According to HSE03, neutral antisite Te on the S sublattice (site 2 of 7) in W3VS7Te [P3m1] (36-atom supercell) has a total magnetization of the cell of 3 Bohr magnetons and a largest local spin magnetic moment μ_spin of 1.057 Bohr magnetons.

At the mTASK level, a neutral Ga interstitial in Ga3NP2 [I-4m2] (30-atom supercell) shows a total magnetization of the cell of 1 Bohr magnetons and a largest local spin magnetic moment μ_spin of 0.140 Bohr magnetons.

According to HLE16, a Te dopant on a Mg site in trirutile MgTa2O6 (sublattice concentration 1/4) has a total magnetization of the cell of 1.996 Bohr magnetons and a largest local spin magnetic moment μ_spin of 0.596 Bohr magnetons.

At the r²SCAN+D3(BJ)-ATM level, a neutral Bi vacancy in Sr2AlBiO6 [P21/c] (40-atom cell) shows a total magnetization of the cell of 5 Bohr magnetons and a largest local spin magnetic moment μ_spin of 0.683 Bohr magnetons.

At the optB88-vdW level, a Bi dopant on a Te site (site 1 of 2) in Li2In2STe3 [C2] (sublattice concentration 1/12) shows a total magnetization of the cell of 1.001 Bohr magnetons and a largest local spin magnetic moment μ_spin of 0.449 Bohr magnetons.

According to r²SCAN, a neutral Na vacancy (site 2 of 2) in Na2AgTlF6 [R3] (30-atom cell) has a total magnetization of the cell of 1 Bohr magnetons and a largest local spin magnetic moment μ_spin of 0.460 Bohr magnetons.

At the PBEsol level, an I dopant on a Se site (site 1 of 6) in Cs2ZnP2Se6 [P-1] (sublattice concentration 1/24) shows a total magnetization of the cell of 1 Bohr magnetons and a largest local spin magnetic moment μ_spin of 0.211 Bohr magnetons.

According to r²SCAN, a neutral Tl vacancy in Fr2NaTlF6 [Fm-3m] (40-atom cell) has a total magnetization of the cell of 3 Bohr magnetons.

According to LDA, a Co dopant on a Li site in K2LiSb [Cmcm] (sublattice concentration 1/8) has a total magnetization of the cell of 2 Bohr magnetons and a largest local spin magnetic moment μ_spin of 1.739 Bohr magnetons.

According to r²SCAN+D4, a neutral Cl monovacancy (next to 2 Li and 1 Tl) in LiTlCl4 [C2/m] (36-atom supercell) (remark: doubtful) has a total magnetization of the cell of 0.500 Bohr magnetons and a largest local spin magnetic moment μ_spin of 0.136 Bohr magnetons.

At the r²SCAN level, an As dopant on a Ge site (site 1 of 2) in Mn3Fe3Ge2 [P-6m2] (sublattice concentration 1/6) (remark: doubtful) shows a total magnetization of the cell of 55.02 Bohr magnetons.

At the r²SCAN level, an Ag dopant on a Cd site in Mg2CdZnS4 [I-42m] (sublattice concentration 1/5) shows a total magnetization of the cell of 1 Bohr magnetons and a largest local spin magnetic moment μ_spin of 0.223 Bohr magnetons.

According to Hartree-Fock, an As dopant on a Se site (site 2 of 3) in Cs2La2SSe3 [P3m1] (doped with 8.33% arsenic) has a total magnetization of the cell of 1 Bohr magnetons and a largest local spin magnetic moment μ_spin of 0.395 Bohr magnetons.

According to PBEsol, As substituting for Te (6-fold site) in BaCaMnTe3 [Cmcm] (1 in 18) (remark: not the ground state) has a total magnetization of the cell of 29 Bohr magnetons and a largest local spin magnetic moment μ_spin of 4.169 Bohr magnetons.

At the TASK level, a vanadium dopant on a Cr site in Cr2Ag2SbS6 [C2/m] (sublattice concentration 1/6) (remark: doubtful: the moment doesn't fit the electron count, so bands are partly filled on this k-mesh) shows a total magnetization of the cell of 15.34 Bohr magnetons and a largest local spin magnetic moment μ_spin of 3.255 Bohr magnetons.

At the PBEsol level, an In dopant on a Pt site in L10 FePt (sublattice concentration 1/16) (remark: doubtful) shows a total magnetization of the cell of 50.55 Bohr magnetons.

According to r²SCAN+rVV10, a neutral Bi monovacancy in NaLi2LaBi2 [C2/m] (24-atom supercell) has a total magnetization of the cell of 0.978 Bohr magnetons and a largest local spin magnetic moment μ_spin of 0.102 Bohr magnetons.

According to r²SCAN, neutral antisite Sr on the Cs sublattice (14-fold site) in Cs2Sr2AsSb [P4mm] (24-atom supercell) (remark: doubtful) has a total magnetization of the cell of 0.111 Bohr magnetons and a largest local spin magnetic moment μ_spin of 0.011 Bohr magnetons.

According to TASK, a Sc dopant on a Ca site in CaO (doped with 6.25% scandium) (remark: doubtful: the moment doesn't fit the electron count, so bands are partly filled on this k-mesh) has a total magnetization of the cell of 0.778 Bohr magnetons and a largest local spin magnetic moment μ_spin of 0.287 Bohr magnetons.

At the r²SCAN+D3(BJ)-ATM level, C substituting for S (site 1 of 2) in 4H-ZnS [P63mc] (1 in 16) (remark: doubtful: the moment doesn't fit the electron count, so bands are partly filled on this k-mesh) shows a total magnetization of the cell of 1.748 Bohr magnetons and a largest local spin magnetic moment μ_spin of 0.751 Bohr magnetons.

According to LAK, a Bi dopant on a Ti site in ordered inverse spinel Mg2TiO4 (sublattice concentration 1/4) has a total magnetization of the cell of 0.959 Bohr magnetons and a largest local spin magnetic moment μ_spin of 0.170 Bohr magnetons.

According to PBEsol, a Mg dopant on a Mn site in MnFe2Al [I4/mmm] (sublattice concentration 1/8) (remark: doubtful: the moment doesn't fit the electron count, so bands are partly filled on this k-mesh) has a total magnetization of the cell of 0.617 Bohr magnetons and a largest local spin magnetic moment μ_spin of 2.174 Bohr magnetons.

At the r²SCAN level, Ag substituting for Zn in ZnAl2Se3Te [P1] (1 in 5) shows a total magnetization of the cell of 1 Bohr magnetons and a largest local spin magnetic moment μ_spin of 0.247 Bohr magnetons.

According to r²SCAN+D3(BJ), a Na dopant on a Ba site in Ba3GeO5 [P-43m] (sublattice concentration 1/12) has a total magnetization of the cell of 1 Bohr magnetons and a largest local spin magnetic moment μ_spin of 0.307 Bohr magnetons.